Simulation summary

When InGaSe3 (space group P6_3/mmc) is calculated with r2SCAN, the a is 4.187 Å, the lattice parameter c is 16.40 Å, the ρ is 5.622 g/cc and the average nearest-neighbor distance ⟨d_NN⟩ is 2.596 Å. We ran PBE on NbCo2 (space group P6422) (at 4.5 GPa) and found that its a is 4.532 Å, its lattice parameter c is 6.420 Å, its ρ is 9.195 g/cc, its average nearest-neighbor distance ⟨d_NN⟩ is 2.507 Å and its mean distance between the cobalt site and the 10 closest atoms is 2.573 Å. We ran PBE+D3(BJ) on MoReS3Se (space group P3m1) (-1% biaxial strain parallel to (0001)) and found that its a is 3.102 Å, its lattice parameter c is 12.43 Å, its ρ is 7.333 g/cc, its average nearest-neighbor distance ⟨d_NN⟩ is 2.414 Å, its d_min(Re–first shell) is 2.362 Å and its distance from rhenium to the furthest atom in its first coordination sphere is 2.589 Å. We ran r2SCAN on WMoN2 (space group Cc) (-1% biaxial strain parallel to (001)) and found that its a is 5.680 Å, its unit-cell edge length b is 9.938 Å, its lattice parameter c is 5.703 Å, its ρ is 12.70 g/cc, its average nearest-neighbor distance ⟨d_NN⟩ is 2.151 Å and its d_min(N–first shell) is 2.137 Å.